the reaction Ir(CH2CHCHCH2)(Cp)* → Ir(cyclo[CCHCHCHCH])(CH2CHCHCH2)* + H* on Ir(211) precovered with 5.5 H per nm², 1.82 nm² cell
functional: harmonic transition-state theory on rev-vdW-DF2
remark: this method missed its lab check on clean surfaces' barriers; may be too fast, as any rise to the separated fragments isn't counted
log10 of the forward rate constant in s⁻¹ at 200 °C: 7.0
log10 of the forward rate constant in s⁻¹ at 300 °C: 7.8
log10 of the forward rate constant in s⁻¹ at 400 °C: 8.4
log10 of the reactive sticking coefficient at 300 °C, neglecting site blocking by the layer: 0.0

Al(CH3)2 adsorbed on Al-terminated θ-CuAl2(001) precovered with 2.2 hexafluoroacetylacetonate groups per square nanometre, 1.83 nm² cell, hfac: hexafluoroacetylacetonate
functional: rev-vdW-DF2
remark: the layer rearranges into a lower form than its reference; the layer has a lower arrangement that the search missed; the search may have missed a lower arrangement of the layer
closest Al(ads)–Cu(surf) contact: 2.52 Å
shortest bond from adsorbate Al to surface Al: 2.62 Å
closest C(ads)–Al(surf) contact: 2.19 Å
maximum Al-C bond length within the adsorbate: 2.10 Å
maximum C-H bond length within the adsorbate: 1.11 Å

bare Ru(0001), one impact of a neutral 25 eV Ar atom, incident along the normal, on a line that passes 0.77 Å from Ru at the top and 1.30 Å from Ru 2.0 Å below the top, slab at 0 K, depths below the host's highest atom, negative above it
functional: r2SCAN molecular dynamics
remark: one trajectory, not a mean
net potential-energy increase ΔEp after 147.8 fs: 8.41 eV
net potential-energy increase ΔEp after 273.8 fs: 5.34 eV

alpha-MoO3 (space group Pnma), interstitial P
functional: HSE
remark: a lower state may be missing; the host's gap is unsure; this method missed its lab check
E(2+/3+) - E_VBM: 1.83 eV
E_CBM - E(2+/3+): 1.69 eV
E(1+/2+) - E_VBM: 2.57 eV
E_CBM - E(1+/2+): 0.95 eV
E(0/1+) - E_VBM: 2.85 eV
E_CBM - E(0/1+): 0.67 eV